formula  space group  method  result
gamma-palladium dichloride  -  r²SCAN+rVV10  electrons per atom (filled shells, Pd 4d) 8.8; band centre from the valence band top (filled shells, Pd 4d) -2.02 eV; electrons per atom (filled shells, Cl 3p) 5.3; band centre from the valence band top (filled shells, Cl 3p) -3.39 eV
hexagonal AcIrZn  No. 194  r²SCAN  electrons per atom (filled shells, Ac 6d) 2.3; band centre from the Fermi level (filled shells, Ac 6d) -2.97 eV; electrons per atom (filled shells, Ac 5f) 0.5; band centre from the Fermi level (filled shells, Ac 5f) -2.45 eV; electrons per atom (filled shells, Ir 5d) 8.3; band centre from the Fermi level (filled shells, Ir 5d) -2.26 eV